Calculated properties

* isolated Tc⁰–Ru⁰ atom pair, head-on approach along the lowest potential curve found, at the stated c.m. energy: scalar-relativistic ωB97M-V (remark: not checked against measurements) distance of closest approach (at 1 eV) 1.661 Å, distance of closest approach (at 3 eV) 1.606 Å, distance of closest approach (at 10 eV) 1.486 Å, distance of closest approach (at 30 eV) 1.327 Å, distance of closest approach (at 100 eV) 1.112 Å, distance of closest approach (at 300 eV) 0.905 Å